{"compound": "NbCoIrZn", "space_group": "F4̄3m", "system": "(110) slab, NbCoIrZn termination above NbCoIrZn", "method": "r2SCAN", "specific surface energy [J/m²]": 2.37}
{"compound": "SnGeSe₂", "space_group": "Pmc2₁", "system": "(110) slab, Se termination above Se and SnGe", "method": "r2SCAN+rVV10", "specific surface energy [J/m²]": 0.47}
{"compound": "B2 DyMg", "system": "(111) slab, half a plane of Mg termination above Dy", "method": "r2SCAN", "specific surface energy [J/m²]": 1.18}
{"compound": "Pr₂Ni₂Cd", "space_group": "P4/mbm", "system": "(100) slab, Pr termination above Ni", "method": "r2SCAN", "specific surface energy [J/m²]": 1.20}
{"compound": "Sc₆GeS₅", "space_group": "C2/m", "system": "(101̄) slab, Sc₆GeS₅ termination above Sc₆GeS₅", "method": "r2SCAN", "specific surface energy [J/m²]": 0.67}
{"compound": "Y₄N₃", "space_group": "R3̄m", "system": "(0001) slab, Y termination above N", "method": "r2SCAN+rVV10", "specific surface energy [J/m²]": 1.42}
{"compound": "La3SnO2", "space_group": "I4/mmm", "system": "(101) surface, ending in half a plane of Sn over La", "method": "r2SCAN", "specific surface energy [J/m²]": 0.89}
{"compound": "Sr2SnO4", "space_group": "Cmce", "system": "(010) surface, ending in O over Sr", "method": "r2SCAN", "specific surface energy [J/m²]": 0.82}